DFT (PBEsol) run on RuCoPbO6 (P312), external pressure of 4 GPa finished: density of electronic states g(E) within roughly 0.2 eV on either side of the Fermi level = 0.431 states/eV per atom, spin polarization near the Fermi level = 32.76 %, maximum site-projected spin moment = 0.537 Bohr magnetons
HSEsol run on ScIn3 (I4/mmm), in the YIn3 lattice finished: density of electronic states g(E) within roughly 0.2 eV on either side of the Fermi level = 0.490 states/eV per atom, Fermi-surface average of v_F = 8.146 10⁵ m/s
hybrid DFT (HSE06) run on IrNiCu2 (Pmm2) finished: density of electronic states g(E) within roughly 0.2 eV on either side of the Fermi level = 0.646 states/eV per atom, Fermi-surface average of v_F = 4.109 10⁵ m/s
PBEsol+SOC run on PtGeSi (F-43m) finished: density of electronic states g(E) within roughly 0.2 eV on either side of the Fermi level = 0.459 states/eV per atom
rMS-RPBEl run on ScHf3Zr2 (P-62m) finished: density of electronic states g(E) within roughly 0.2 eV on either side of the Fermi level = 0.654 states/eV per atom
DFT (r2SCAN) run on ZrMo2C2 (Immm) finished: density of electronic states g(E) within roughly 0.2 eV on either side of the Fermi level = 0.553 states/eV per atom, intraband plasma frequency ω_p (isotropic average) = 4.889 eV, bulk resistivity × MFP, directional mean = 10.54 10⁻¹⁶ Ω m²
r2SCAN-L run on CaScNi2Al4 (Amm2) finished: density of electronic states g(E) within roughly 0.2 eV on either side of the Fermi level = 0.505 states/eV per atom
vdW-DF3-opt2 run on Ta2WTi3 (Amm2) finished: density of electronic states g(E) within roughly 0.2 eV on either side of the Fermi level = 1.376 states/eV per atom